Computed values

- δ-ZnCl2(100), ligand transfer Cl* + HCOOH → HCOO* + HCl, which hands HCOO to a top Zn atom (originally bonded to 4 Cl), 1.82 nm² cell: r2SCAN+rVV10 TS Bader partial charge on the reacting Cl atom -0.47 e, TS Bader partial charge on the reacting H atom 0.46 e
- Ta(110) with a terrace Cl coverage of 3.3 nm⁻², etch step *TaO + *Cl → TaOCl(g) (the Ta is an adatom, and takes Cl from the terrace), periodic surface cell, 1.23 nm² in area: r2SCAN+rVV10 TS Bader partial charge on the reacting Cl atom -0.76 e